Task: estimate the HSE06+D3 result for trigonal Bi4GeS7 (P-3m1).
Answer: theoretical E_g^dir 1.06 eV, theoretical band gap with SOC 0.48 eV, mass density 6.60 g/cm^3 and formation energy ΔE_cp relative to the most competing phases 65 meV atom⁻¹

Q: What does HSE06 hybrid DFT give for ZnInAl4As5Te (Pmn21)?
A: The theoretical E_g^dir is 1.99 eV.